Simulation summary

GGA-PBE gives Hf2CSi (Pmn21) (remark: doubtful: it includes the strain energy of another functional's geometry) a heat of formation of -0.52 eV atom⁻¹.
DFT-LDA predicts that a 2D slab of GeSb₂Se₂Te₂ (#160) (1L) (remark: doubtful: it includes the strain energy of another functional's geometry) has a heat of formation of -0.06 eV atom⁻¹.
DFT-LDA predicts that a sheet of alpha-SnO (P4/nmm) (1 layer) (remark: doubtful: it includes the strain energy of another functional's geometry) has a heat of formation of -1.50 eV atom⁻¹.
PBE+D3(BJ) predicts that Sb₄SeS₃Te₂ (#6) has a heat of formation of -0.21 eV atom⁻¹.
SevenNet-0 (machine-learned potential) predicts that Sn3Ge2SiN8 (Pm) has a heat of formation of -0.04 eV atom⁻¹.
PET-MAD-S 1.6 (machine-learned potential) gives Ti2Sn2MoSe10 (C2) (remark: doubtful: it includes the strain energy of another functional's geometry) a heat of formation of -0.72 eV atom⁻¹.
GGA-PBEsol predicts that CuPt-ordered InGaSb₂ (#160) has a heat of formation of -0.07 eV atom⁻¹.
r2SCAN meta-GGA gives Sr2ZrMnO6 (P4/mmm) (remark: not the ground state; doubtful: it includes the strain energy of another functional's geometry) a heat of formation of -3.07 eV atom⁻¹.
GGA-PBEsol predicts that Ta₅VN₆ (#174) has a heat of formation of -1.33 eV atom⁻¹.
PET-MAD-S 1.6+D3(BJ) (machine-learned potential) predicts that Sb₂Se₃ (diantimony triselenide) (#62) has a heat of formation of -0.29 eV atom⁻¹. In experiments on it, the formation enthalpy is -30.5 kcal/mol (298 K, high-temperature calorimetry).
MACE-MPA-0 (machine-learned potential) predicts that HfZrN₂ (#123) has a heat of formation of -1.78 eV atom⁻¹.
r2SCAN meta-GGA gives GeTiO₄ (#149) a heat of formation of -2.48 eV atom⁻¹.
MACE-MPA-0+D3(BJ) (machine-learned potential) predicts that As₂SSeBr₂ (#11) (remark: doubtful: it relaxed to a cell whose proportions differ from the given one's by over 8%) has a heat of formation of -0.42 eV atom⁻¹.
r2SCAN meta-GGA gives TiNbRu2 (Fm-3m) a heat of formation of -0.54 eV atom⁻¹.
GGA-PBE gives a 2D slab of Bi₆TeS₅Se₃ a heat of formation of -0.36 eV atom⁻¹.
GGA-PBE predicts that K4Br3Cl (Im-3m) has a heat of formation of -1.81 eV atom⁻¹.